Q: What does r²SCAN give for Ta2CrRh (P4/mmm)?
A: The orbital-resolved DOS at EF for Ta 5d (eV⁻¹ per Ta atom) is 0.66, the orbital-resolved DOS at EF for Cr 3d (eV⁻¹ per Cr atom) is 0.42 and the orbital-resolved DOS at EF for Rh 4d (eV⁻¹ per Rh atom) is 0.79.

Task: estimate the r²SCAN+rVV10 result for La6CoTe2 (P-62m).
Answer: orbital-resolved DOS at EF for La 5d (eV⁻¹ per La atom) 0.80, orbital-resolved DOS at EF for La 4f (eV⁻¹ per La atom) 0.096, orbital-resolved DOS at EF for Co 3d (eV⁻¹ per Co atom) 0.47, orbital-resolved DOS at EF for Te 5s (eV⁻¹ per Te atom) 0.012 and orbital-resolved DOS at EF for Te 5p (eV⁻¹ per Te atom) 0.075

Task: estimate the r²SCAN result for PdZn₂ (#35).
Answer: orbital-resolved DOS at EF for Pd 4d (eV⁻¹ per Pd atom) 0.093 and orbital-resolved DOS at EF for Zn 3d (eV⁻¹ per Zn atom) 0.004

Task: estimate the r²SCAN result for InIrO₄ (#109).
Answer: orbital-resolved DOS at EF for In 5s (eV⁻¹ per In atom) 0.004, orbital-resolved DOS at EF for In 5p (eV⁻¹ per In atom) 0.003, orbital-resolved DOS at EF for Ir 5d (eV⁻¹ per Ir atom) 0.15 and orbital-resolved DOS at EF for O 2p (eV⁻¹ per O atom) 0.041

Task: estimate the r²SCAN result for PdAu₆Sn (#187).
Answer: orbital-resolved DOS at EF for Pd 4d (eV⁻¹ per Pd atom) 0.33, orbital-resolved DOS at EF for Au 5d (eV⁻¹ per Au atom) 0.093, orbital-resolved DOS at EF for Sn 5s (eV⁻¹ per Sn atom) 0.16 and orbital-resolved DOS at EF for Sn 5p (eV⁻¹ per Sn atom) 0.38

Q: What does r²SCAN give for Ce2CoGa9Ge2 (P4/nmm)?
A: The orbital-resolved DOS at EF for Ce 5d (eV⁻¹ per Ce atom) is 0.41, the orbital-resolved DOS at EF for Ce 4f (eV⁻¹ per Ce atom) is 1.37, the orbital-resolved DOS at EF for Co 3d (eV⁻¹ per Co atom) is 0.60, the orbital-resolved DOS at EF for Ga 4s (eV⁻¹ per Ga atom) is 0.034, the orbital-resolved DOS at EF for Ga 4p (eV⁻¹ per Ga atom) is 0.26 and the orbital-resolved DOS at EF for Ge 4s (eV⁻¹ per Ge atom) is 0.033.

Task: estimate the r²SCAN result for ScHf₂Zr₈ (#2).
Answer: orbital-resolved DOS at EF for Sc 3d (eV⁻¹ per Sc atom) 0.70, orbital-resolved DOS at EF for Hf 5d (eV⁻¹ per Hf atom) 0.89 and orbital-resolved DOS at EF for Zr 4d (eV⁻¹ per Zr atom) 1.00

Q: What does r²SCAN give for Ag₅ScSe₄ (#12)?
A: The orbital-resolved DOS at EF for Ag 4d (eV⁻¹ per Ag atom) is 0.013, the orbital-resolved DOS at EF for Sc 3d (eV⁻¹ per Sc atom) is 0.014 and the orbital-resolved DOS at EF for Se 4p (eV⁻¹ per Se atom) is 0.078.

Q: What does r²SCAN give for LaPtIn₆ (#123)?
A: The orbital-resolved DOS at EF for La 5d (eV⁻¹ per La atom) is 0.38, the orbital-resolved DOS at EF for La 4f (eV⁻¹ per La atom) is 0.21, the orbital-resolved DOS at EF for Pt 5d (eV⁻¹ per Pt atom) is 0.090, the orbital-resolved DOS at EF for In 5s (eV⁻¹ per In atom) is 0.056 and the orbital-resolved DOS at EF for In 5p (eV⁻¹ per In atom) is 0.20.

Q: What does r²SCAN give for NbNi₁₅Si₄ (#123)?
A: The orbital-resolved DOS at EF for Nb 4d (eV⁻¹ per Nb atom) is 0.11, the orbital-resolved DOS at EF for Ni 3d (eV⁻¹ per Ni atom) is 0.22 and the orbital-resolved DOS at EF for Si 3p (eV⁻¹ per Si atom) is 0.14.

Task: estimate the r²SCAN result for TiAu8Al2 (C2/m).
Answer: orbital-resolved DOS at EF for Ti 3d (eV⁻¹ per Ti atom) 1.31, orbital-resolved DOS at EF for Au 5d (eV⁻¹ per Au atom) 0.068 and orbital-resolved DOS at EF for Al 3p (eV⁻¹ per Al atom) 0.24

Task: estimate the r²SCAN result for SrCu₃Se₃ (#148).
Answer: orbital-resolved DOS at EF for Sr 4d (eV⁻¹ per Sr atom) 0.13, orbital-resolved DOS at EF for Cu 3d (eV⁻¹ per Cu atom) 0.57 and orbital-resolved DOS at EF for Se 4p (eV⁻¹ per Se atom) 0.66